According to r2SCAN+rVV10 with HSE06 band edges, F-43m SiC(110) on Fm-3m BaF2(110) has a valence offset (film less substrate) of 5.21 eV and a conduction offset (film less substrate) of -1.41 eV.
According to r2SCAN+rVV10 with HSE06 band edges, cubic ZnSe(100) grown on cubic GaP(100), fit 2 has a valence offset (film less substrate) of -0.13 eV.